Calculated properties

Compound & Space group & Functional & Lowest zone-centre optic mode frequency (negative when imaginary) [cm^-1] \\
\hline
VCo5 & Cmmm & MACE-MPA-0 (machine-learned potential) & 160.3 \\
CaLa3Pt2 & Pmc21 & r2SCAN & 36.71 \\
Mg4Sc5Rh & P4/mmm & PET-OMAD-S (machine-learned potential) & 58.67 \\
Y$_3$PdZn$_3$Ge$_2$ & P$\bar{6}$2m, hexagonal & PBEsol & 99.09 \\